Calculated properties

| Compound | Symmetry | Case | Method | Remark | Result |
|---|---|---|---|---|---|
| lanthanum-doped HfO₂, monoclinic P21/c polymorph, 6.25% cation-site substitution, 1.56% of O sites vacant as compensation | - | epitaxial constraint: polar phase (001), biaxial strain +3%, orientation of lowest energy for this phase, 1 SQS, Hf₃₀La₂O₆₃ | LDA | not checked against measurements | pseudocubic short-axis length 5.060 Å; intermediate pseudocubic lattice constant 5.153 Å; max(apc, bpc, cpc) 5.368 Å |
| the reaction Ir(acac)(CO)2(g) + 9/4 N2H4(g) → Ir(s) + 4 CO(g) + 2 H2(g) + 9/4 N2(g) + 3 CH4(g) | - | acac: acetylacetonate | CCSD(T) with measured sublimation enthalpies | - | enthalpy of reaction at 298 K -2.19 eV |
| P42/nmc-phase Hf₀.₅Zr₀.₅O₂ with 12.5% Al and 6.25% Ce cation substitution, compensated by vacancies on 3.12% of the O sites | - | zero pressure, one Hf₁₃Zr₁₃Al₄Ce₂O₆₂ SQS | GGA-PBEsol | the same calculation in r2SCAN+rVV10 missed its lab check; the tetragonal cell is distorted, and is tetragonal only on average | orientationally averaged static dielectric constant, clamped cell 28.5; lowest principal clamped static permittivity ε^S 22.3; intermediate principal component of the static permittivity tensor (clamped) 29.6; highest principal component of the static clamped-strain permittivity 33.6 |
| Σ9 (111)/(-1-15)[1-10] asymmetric tilt grain boundary in diamond-cubic Ge | - | - | HSE | not checked against measurements | work of separation 1.72 J m-2 |
| diamond cubic Si | Fd-3m | interstitial Ta, charge +1, spin 1, about C3v symmetry, nucleus: Si with 4 Si at 2.34 to 2.35 Å, 4.54 Å from the atom with the most spin, mean of 6 alike | DD-PBE0 on HSE06 geometries | the ground state is unsure; sensitive to the k-mesh | atomic spin population (Voronoi partitioning) 0.006 electrons |
| adsorbate-free Mo (110) facet | - | reacted trisilylamine (split into H7NSi3 (on Mo) and 2 × H (on Mo)), 0.89 nm⁻² coverage | r2SCAN on r2SCAN+rVV10 geometries | other products may be lower | work function after adsorption 4.50 eV |
| freestanding Hf₀.₅Zr₀.₅O₂ membrane with (011) faces and 8 cation layers, derived from the polar oIII polymorph (Pca2_1) | - | P ∥ c, alternating Hf/Zr planes, 2 × (OH⁻ on the P+ face, H⁺ on the P− face) adsorbed per 37 Å² | HSE06 on r2SCAN+rVV10 geometries | not checked against measurements; sensitive to the arrangement of H; the k-mesh can miss a band edge | E_vac − E_CBM(bulk) at the positive polar face 1.04 eV; electron affinity from the bulk CBM at the negative polar surface 0.13 eV |
| clean Si0.5Ge0.5(001)-2×1 | - | band of the bend of SiH bonded to two Cl and Si (the higher in wavenumber of 2 such; one mode per cell) at the reacting site after the step SiH2Cl2(g) → SiHCl2* + H* (at the two atoms of one dimer (bare Si and bare Si)), 2.5 nm² supercell | rev-vdW-DF2 | the product may have lower forms | harmonic frequency 744 1/cm |
| Y₂Au₂In | P4/mbm | crystal structure from r2SCAN | LAK | - | average Fermi velocity 5.31 ×10⁵ m/s |
| non-crystalline In–Ga–Zn oxide with [In]:[Ga]:[Zn] = 1:2:1 | - | O atom (bonded to 1 In, 2 Ga and 1 Zn; 2.72 Å from the defect) at interstitial H (charge -1; as a hydroxyl; nearest metals In at 2.5 Å, In at 2.6 Å, In at 2.6 Å, Ga at 2.9 Å and In at 3.0 Å) | LAK on r2SCAN geometries | such values missed their lab check; a learned potential made the glass; it may ionize in a larger cell; metals trap two of the electrons, and in HSE06 such forms are almost never as stable as charge +1; includes a lasting rearrangement of the glass | C_Q(¹⁷O) 3.08 MHz |
| aqueous cleavage of the Si-H bond of Si(OSiH3)(SiH3)(OH)-H (a cluster model of silicon with oxygen) by HF | - | extra explicit waters: 3, etchant: 1 M, mechanism: associative | ωB97M-V/SMD//B3LYP-D4 | this method missed its lab check | ΔEel(separated reactants → reactant complex) -30.2 kJ/mol; electronic energy of the first transition structure (Si–F formation accompanied by 3 H transfers) measured from the reactants at infinite separation 0.5 kJ/mol; electronic energy of the adduct intermediate relative to the separated reactants -43.5 kJ/mol; electronic energy of the second transition state relative to the separated reactants (Si-H breaks and 3 H transfers) 21.2 kJ/mol; ΔEel(separated reactants → product complex) -120.2 kJ/mol |
| non-crystalline In–Ga–Zn oxide with [In]:[Ga]:[Zn] = 5:1:6 | - | In atom (bonded to 5 O; 3.97 Å from the defect) at an O vacancy holding one H (charge +1; as H on metal; the missing O was bonded to 3 In; nearest metals In at 2.1 Å, In at 2.3 Å, In at 2.6 Å, In at 2.9 Å and In at 3.3 Å) | HSE06 on r2SCAN geometries | such values missed their lab check, which had only other elements; a learned potential made the glass | ¹¹⁵In quadrupolar coupling constant C_Q 168 MHz |